Crystal & Case & Theory & Remark & log10 of the site-normalized net reaction rate in s⁻¹ at 150 °C, with competing channels neglected & log10 of the site-normalized net reaction rate in s⁻¹ at 250 °C, with competing channels neglected & log10 of the site-normalized net reaction rate in s⁻¹ at 350 °C, with competing channels neglected \\
\hline
bare copper(111) & reaction HfCpCl3 → Hf(C5H5)Cl2* + Cl* (HfCpCl3 = trichloro(cyclopentadienyl)hafnium) at a full inhibitor layer of acetic acid (bound by AcOH → C2H3O2* + ½ H2; 6.7 per nm²), 1.48 nm² cell, gas at 10 Pa & transition-state theory on optB88-vdW//r2SCAN+rVV10 & not checked against measurements; an unconfirmed saddle; the inhibitors move aside, over an unknown barrier; the product can fall back, so it assumes a further step that takes 1 s; with estimated vibrations & -6.4 & -5.7 & -6.8 \\